First-principles data

zinc-blende gallium arsenide (F-43m), Sn(Ga)–H(i) center, charge +1, spin 1/2, about C3v symmetry, nucleus: As with 1 H at 1.56 Å, 3 Ga at 2.48 Å and 1 Sn at 2.95 Å, 2.95 Å from the atom with the most spin / PBEsol on HSE06 geometries (remark: this charge is never the stable one) / C_Q(⁷⁵As): 60.7 MHz / spin density integrated over the atom's Voronoi cell: 0.047 electrons